{"compound": "lead hafnium zirconium oxide (Pb2HfZrO6)", "space_group": "R-3", "method": "DFT-HSE06", "remark": "doubtful: the cell and its end members may not have kept one structure", "mixing energy relative to PbZrO3 and PbHfO3 in the R-3c structure [meV atom⁻¹]": 0.058}